DFT results

r2SCAN-L predicts that an indium-on-gallium substitution in Zr₃Ru₄Ga [#166] (1 in 4) (remark: doubtful: it includes the strain energy of another functional's geometry) has a ΔE_sub of 0.45 eV.